Within r2SCAN, cubic SnPdTh(110) surface [F-43m] (14.2 Å film) is found to have an average nearest-neighbour interatomic distance of 2.849 Å, a film thickness measured between the outermost atomic centers of 12.07 Å and a shortest interatomic distance of 2.748 Å.
Within PBE, orthorhombic platinum monosilicide(010) surface [Pnma] (3.6 Å film) is found to have an average nearest-neighbour interatomic distance of 2.452 Å, a film thickness measured between the outermost atomic centers of 2.667 Å and a shortest interatomic distance of 2.452 Å.
The (001) surface of rutile ZnF2 [P42/mnm] (4.8 Å film) was studied in PBE, where its average nearest-neighbour interatomic distance equals 1.899 Å, its film thickness measured between the outermost atomic centers equals 3.247 Å and its shortest interatomic distance equals 1.874 Å.
Within PBEsol, a (110) film of In (about 13 Å thick, with W for the outermost In) is found to have an average nearest-neighbour interatomic distance of 2.848 Å, a separation of the outermost nuclei along the surface normal of 9.288 Å and a nearest-neighbour separation between a substitutional atom and the host film of 2.759 Å.
tetragonal Pb2TeS(110) surface [P4/mmm] (9.4 Å film) was studied in PBEsol, where its average nearest-neighbour interatomic distance equals 2.946 Å, its film thickness measured between the outermost atomic centers equals 6.402 Å and its shortest interatomic distance equals 2.776 Å.
Within PBEsol, a (010)-oriented slab of WTa (about 9 Å thick ({110} on the underlying cubic axes), with Ti for the outermost Ta) is found to have an average nearest-neighbour interatomic distance of 2.680 Å, a separation of the outermost nuclei along the surface normal of 6.744 Å and a nearest-neighbour separation between a substitutional atom and the host film of 2.735 Å.
tetragonal YScN2(110) surface [P4/mmm] (11.7 Å film) was studied in PBEsol, where its average nearest-neighbour interatomic distance equals 2.258 Å, its film thickness measured between the outermost atomic centers equals 9.454 Å and its shortest interatomic distance equals 2.140 Å.
Within PBE, the (010) surface of Hf2CN [C2/m] (8.1 Å film) is found to have an average nearest-neighbour interatomic distance of 2.199 Å, a film thickness measured between the outermost atomic centers of 6.486 Å and a shortest interatomic distance of 2.135 Å.
A (110) slab of frohbergite (iron ditelluride) (11.9 Å film) was studied in PBEsol (remark: doubtful), where its average nearest-neighbour interatomic distance equals 2.495 Å, its film thickness measured between the outermost atomic centers equals 11.04 Å and its shortest interatomic distance equals 2.410 Å.
Within PBEsol, a (001) film of NiO (about 10 Å thick, with Cu for the outermost Ni) is found to have an average nearest-neighbour interatomic distance of 1.977 Å, a separation of the outermost nuclei along the surface normal of 8.630 Å and a nearest-neighbour separation between a substitutional atom and the host film of 2.056 Å.
Within PBE+D3(BJ), a freestanding sheet of tetragonal Ag4BrClI2 [I4mm] (1 layer) is found to have an average nearest-neighbour interatomic distance of 2.746 Å, a separation of the outermost nuclei along the surface normal of 3.743 Å and a lattice parameter a of 6.047 Å.
Within PBE, orthorhombic Ni2CoSi6(001) surface [Immm] (11.4 Å film) is found to have an average nearest-neighbour interatomic distance of 2.316 Å, a film thickness measured between the outermost atomic centers of 9.589 Å and a shortest interatomic distance of 2.270 Å.
Within PBEsol, tetragonal Pb2Rh(101) surface [I4/mcm] (6.6 Å film) is found to have an average nearest-neighbour interatomic distance of 2.744 Å, a film thickness measured between the outermost atomic centers of 5.009 Å and a shortest interatomic distance of 2.680 Å.
Within PBEsol, hexagonal CuNi(11-20) surface [P-6m2] (8.6 Å film) is found to have an average nearest-neighbour interatomic distance of 2.396 Å, a film thickness measured between the outermost atomic centers of 7.372 Å and a shortest interatomic distance of 2.340 Å.
Within PBE, the (100) surface of Ag3Cl2Br [Immm] (4.0 Å film) is found to have an average nearest-neighbour interatomic distance of 2.507 Å, a film thickness measured between the outermost atomic centers of 4.917 Å and a shortest interatomic distance of 2.489 Å.
Within PBE, the (010) surface of PtZnGa8 [C222] (11.5 Å film) is found to have an average nearest-neighbour interatomic distance of 2.570 Å, a film thickness measured between the outermost atomic centers of 8.727 Å and a shortest interatomic distance of 2.553 Å.
Within PBEsol, monoclinic lithium zinc orthogermanate(010) surface [C2/m] (5.8 Å film) is found to have an average nearest-neighbour interatomic distance of 1.874 Å, a film thickness measured between the outermost atomic centers of 4.871 Å and a shortest interatomic distance of 1.735 Å.
Within PBEsol, rhombohedral Al2Ga3As4Sb(11-20) surface [R3m] (4.1 Å film) is found to have an average nearest-neighbour interatomic distance of 2.425 Å, a film thickness measured between the outermost atomic centers of 3.052 Å and a shortest interatomic distance of 2.397 Å.
Within PBE, orthorhombic FeTeSe(100) surface [Pmn21] (7.5 Å film) (remark: doubtful) is found to have an average nearest-neighbour interatomic distance of 2.341 Å, a film thickness measured between the outermost atomic centers of 5.879 Å and a shortest interatomic distance of 2.249 Å.
Within LDA, the (11-20) surface of HfNbN2 [P-3m1] (6.0 Å film) is found to have an average nearest-neighbour interatomic distance of 2.080 Å, a film thickness measured between the outermost atomic centers of 4.515 Å and a shortest interatomic distance of 1.993 Å.
A freestanding sheet of monoclinic Sn2AsPCl2 [Pm] (1 layer) was studied in r2SCAN+D3(BJ), where its average nearest-neighbour interatomic distance equals 2.403 Å, its separation of the outermost nuclei along the surface normal equals 3.531 Å, its lattice parameter a equals 3.997 Å and its b-axis lattice constant equals 6.916 Å.
The (010) surface of InGaS3 [Cc] (6.7 Å film) was studied in PBEsol, where its average nearest-neighbour interatomic distance equals 2.343 Å, its film thickness measured between the outermost atomic centers equals 6.922 Å and its shortest interatomic distance equals 2.253 Å.
The (010) surface of ScGe [Cmcm] (10.1 Å film) was studied in PBE, where its average nearest-neighbour interatomic distance equals 2.746 Å, its film thickness measured between the outermost atomic centers equals 7.549 Å and its shortest interatomic distance equals 2.720 Å.
A freestanding sheet of monoclinic Bi2Sb2SeS3Te2 [Pm] (2 layers) was studied in PBE+D3(BJ), where its average nearest-neighbour interatomic distance equals 2.791 Å, its separation of the outermost nuclei along the surface normal equals 16.67 Å and its average layer spacing d_avg equals 9.528 Å.